{"formula": "Al2AsP", "sg": "#115", "case": "neutral P vacancy (V_{P}), 64-atom cell, from the pure elements", "xc": "PBE+D3(BJ)", "remark": "doubtful: it includes the strain energy of another functional's geometry", "formation energy [eV]": 4.27}
{"formula": "L12 TaIr3", "sg": "Pm-3m", "case": "(111) surface, 9.1 Å film", "xc": "r²SCAN", "work function [eV]": 5.31}
{"formula": "TiGe2O6(001)", "sg": "#5", "case": "5.8 Å film", "xc": "PBEsol", "mean distance to the nearest neighbour [Å]": 1.721, "distance between the film's outermost nuclei [Å]": 2.878, "shortest distance between two atoms [Å]": 1.690}
{"formula": "Zn2PbGeO4", "case": "2D sheet", "xc": "AM05", "remark": "doubtful: the cell and its end members may not have kept one structure", "energy of mixing from ZnPbO2 and ZnGeO2 as such sheets [meV/atom]": -30.61}